formula, symmetry, case, method, remark, substitution energy [eV]
Fe1 Pd9 Zr2, "P4/mmm, #123", "vanadium on the zirconium site, 1 out of 4", PBEsol, -, 2.49
Ag1 Al1 S2, "P3m1, #156", "platinum on the aluminum site (PtAl), 1 out of 9", HSE06, doubtful: it includes the strain energy of another functional's geometry, 2.84
In3 S4, "I41/amd, #141", "gold on the indium site (AuIn) (4-fold site), 1 out of 12", PBEsol, -, -0.12
H2 Sr2 Te1, "I4/mmm, #139", "iodine on the tellurium site (ITe), 1 out of 9", r2SCAN+SOC, -, 0.97
C2 Ta1 Ti1, "P4mm, #99", "tungsten on the tantalum site (WTa) (site 1 of 3), 1 out of 12", r2SCAN, -, 1.67
Ge1 Hf2, "I4/mcm, #140", "lithium on the germanium site (LiGe), 1 out of 8", SevenNet-l3i5 (machine-learned potential), -, 2.48
Bi1 Cu1 Sr1, "P-6m2, #187", "antimony on the bismuth site (SbBi), 1 out of 8", PBEsol, -, -0.51
Ge2 Hf1, "C2/c, #15", "tin on the germanium site (SnGe) (8-fold site), 1 out of 20", r2SCAN+D3(BJ)-ATM, doubtful: it includes the strain energy of another functional's geometry, 0.55
Hf1 Se3, "P21/m, #11", "carbon on the selenium site (CSe) (site 1 of 3), 1 out of 24", PET-MAD-S 1.6+D3(BJ) (machine-learned potential), -, 3.65
As1 Cu3 S2 Se2, "Fmm2, #42", "tungsten on the arsenic site (WAs), 1 out of 4", r2SCAN, -, -0.67
Al7 As5 Ga1 P3, "Pm, #6", "germanium on the aluminum site (GeAl) (site 6 of 7), 1 out of 14", PET-MAD-S 1.6 (machine-learned potential), -, 1.39
Mg2Cd2HgTe5, Cm, "I substituting for Te (next to 2 Hg and 2 Mg), 1 in 15", r2SCAN, -, 0.57